Simulation summary

Crystal, Symmetry, Case, Theory, Formation energy [eV per atom], experimental value
sodium tungsten oxide Na₃W₂O₇, "I4/mmm, tetragonal", -, r2SCAN+U, -2.15, -
strontium hafnium zirconium oxide Sr₂HfZrO₆, "I4/m, tetragonal", -, PBE, -3.30, -
YPt2B2, C2/c, no spin, PBE, -0.76, -
cesium barium europium bromide Cs₂BaEuBr₆, "P2₁/c, monoclinic", -, PBE, -2.03, -
CaLa₂P₂Cl₂, "R3̄m, rhombohedral", -, PBE, -1.85, -
lithium molybdenum fluoride Li₂Mo₃F₁₂, "P2₁/c, monoclinic", -, r2SCAN+U, -2.82, -
Sr₂MnSbO₆, "I4/mmm, tetragonal", -, r2SCAN, -2.47, -
LaTiSbO, "P4/nmm, tetragonal", non-spin-polarized, r2SCAN+rVV10, -2.05, -
orthorhombic perovskite CaCoO₃, "Pnma, orthorhombic", -, r2SCAN+U, -1.89, -
palladium phosphide Pd₃P, "Pnma, orthorhombic", -, r2SCAN, -0.51, -
Sr2ZnGe2O7, P-421m, -, r2SCAN, -2.39, -
copper beryllium sulfide CuBeS₂, "P3m1, trigonal", -, r2SCAN+rVV10, -0.73, -
rubidium manganese iron sulfide RbMnFeS₃, "Pnna, orthorhombic", -, r2SCAN, -1.05, -
Mg7Si2O8(OH)6, P63, -, r2SCAN, -2.46, "formation enthalpy = -7114.6 kJ/mol (phase A, 298 K, synthetic sample, drop solution calorimetry)"
magnesium aluminum hydride MgAl₂H₈, "P2, monoclinic", -, r2SCAN+rVV10, -0.11, MgAl2H8 (P-3m1): formation enthalpy = -23.1 kcal/mol
niobium selenide NbSe₂, "P3̄m1, trigonal", -, r2SCAN+D4, -0.96, -
Tl2ReF6, P-3m1, -, r2SCAN, -2.25, -
Lu-Y-Au compound LuYAu, "Pnma, orthorhombic", -, r2SCAN, -0.72, -
niobium manganese hydride NbMnH, "P4/nmm, tetragonal", -, r2SCAN, -0.09, -
HgO, P3112, -, r2SCAN+rVV10, -0.41, "HgO (red, orthorhombic, Pnma): formation enthalpy = -90.7 kJ/mol, or -0.47 eV/atom (298 K)"
Ti₂SeS₅, "Pm, monoclinic", -, HSE06, -1.07, -
lithium zirconium phosphide LiZrP, "Pnma, orthorhombic", -, r2SCAN, -1.07, -
cesium cobalt iron oxide Cs₃CoFeO₅, "Cmc2₁, orthorhombic", -, r2SCAN+U, -1.51, -
HfRhP, Pnma, -, r2SCAN, -1.32, -
HfIrAu, P63/mmc, -, PBE, -0.57, -
MgAg3Au2, R32, -, r2SCAN, -0.21, -
potassium palladium antimonide K₂PdSb₂, "Cmcm, orthorhombic", -, r2SCAN, -0.46, -
vanadium chromium boride VCrB₄, "R3̄m, rhombohedral", -, r2SCAN, -0.55, -
Cs₂SrBrCl₃, "Pnma, orthorhombic", -, r2SCAN, -2.45, -
rubidium silver niobium selenide RbAg₂NbSe₄, "C2/m, monoclinic", -, r2SCAN, -0.77, -
CuAsO₄, "C2/c, monoclinic", -, r2SCAN, -0.93, -
NaAg2AlF6, Fm-3m, -, PBE, -2.34, -